First-principles data

formula & system & functional & remark & result \\
\hline
hydroxylated α-cristobalite SiO$_2$(101) with 4.9 single silanols per nm² & reaction Hf-O-H* + ZnEt2 → Hf-O-ZnEt* + C2H6 (next cycle's ligand exchange; following O-H* + HfCl4 → O-HfCl3* + HCl and then O-HfCl3* + H2O → O-HfCl2(OH)* + HCl and then O-HfCl2(OH)* + H2O → O-HfCl(OH)2* + HCl and then O-HfCl(OH)2* + H2O → O-Hf(OH)3* + HCl; the grafted Hf is bonded to one O and one OH of the surface), 1.63 nm² cell & transition-state theory on rev-vdW-DF2//r2SCAN+rVV10 & r2SCAN+rVV10 missed its lab check on barriers & log10 of the rate of crossing the barrier in s⁻¹ (from the gas at 1 Torr, per free site, 100 °C) -1.6; log10 of the rate of crossing the barrier in s⁻¹ (from the gas at 1 Torr, per free site, 200 °C) -1.1; log10 of the rate of crossing the barrier in s⁻¹ (from the gas at 1 Torr, per free site, 300 °C) -0.8; log10 of the rate of crossing the barrier in s⁻¹ (from the gas at 1 Torr, per free site, 400 °C) -0.6; log10 of the rate constant of crossing the barrier in s⁻¹ (from the adsorbed state, 100 °C) 4.4; log10 of the rate constant of crossing the barrier in s⁻¹ (from the adsorbed state, 200 °C) 6.2 \\
amorphous oxide with a metal composition of In:Ga:Zn = 2:1:1 & O atom (bonded to 3 In and 1 Zn; 2.43 Å from the defect) at an O vacancy (charge +2; the missing O was bonded to 3 In and 1 Zn; nearest metals In at 2.2 Å, In at 2.6 Å, Zn at 2.7 Å, In at 2.7 Å and In at 3.3 Å) & r2SCAN meta-GGA & not checked against measurements; a learned potential made the glass; includes a lasting rearrangement of the glass; without the cell's charged background, about 0.2 eV higher per unit of positive charge; with the core hole its sign may differ & initial-state O 1s binding-energy shift (relative to its element's mean in the defect-free film) 0.44 eV; initial-state O 1s binding-energy shift (relative to the same atom without the defect) 0.86 eV \\
wurtzite polymorph of ZnO & (0001) film at +3% biaxial strain & DFT (PBEsol) & not checked against measurements & electromechanical coupling kt² 15.1 % \\
low-density a-InGaZnO$_4$ (ρ = 5.53 g/cm³) & O atom (bonded to 2 Ga and 1 Zn at 1.82 to 1.97 Å), defect-free, quenched sample 7 & r2SCAN with semicore states & such values missed their lab check; a learned potential made the glass & quadrupole coupling C_Q of ¹⁷O 5.88 MHz \\
hafnon (hafnium(IV) silicate) & substitutional P on the O site & r2SCAN with HSE06 band edges & this method missed its lab check on levels & zero phonon line (hole capture at charge -1) 4.08 eV; relaxation energy (hole capture at charge -1) 0.91 eV; mean phonon energy (hole capture at charge -1) 70 meV; classical barrier to nonradiative capture (hole capture at charge -1) 2.76 eV; emission width at 300 K (hole capture at charge -1) 0.64 eV \\
Co(CO)$_3$(NO) on an amorphous Al$_2$O$_3$ film surface with [OH] = 7.2 nm⁻² & coverage 0.90 per nm², intact & ωB97M-V//r2SCAN+rVV10 & not checked against measurements; one small patch, and a learned potential made the glass; the surface is metastable, as it has a lower form & adsorption energy (negative if bound) -0.69 eV \\
intergranular self-diffusion in fcc rhodium along the (221)[1$\bar{1}$0] symmetric tilt boundary (Σ = 9) & - & DFT (PBEsol) & the same calculation in r2SCAN missed its lab check & formation energy of the Rh vacancy 1.61 eV; formation energy of the Rh self-interstitial 2.18 eV \\
TiN(001)/a-HfO$_2$/TiN(001) MIM structure & O atom (bonded to 1 Al at 1.84 Å and 2 Hf at 2.01 to 2.15 Å; bonded to the added Al; 4.4 Å into the amorphous HfO2 from the electrode's outer plane) at Al on N's site (2.6 Å into the amorphous HfO2 from the electrode's outer plane) in a stack & r2SCAN meta-GGA & one small model of the interface; the stack has a lower, rebuilt form; includes a wider rearrangement of the stack; atoms move off their sites & Bader charge of O (ground state) -1.46 e; gain of electrons on the atom with a core hole (in the bands within about 1 eV of the Fermi level) 0.00 \\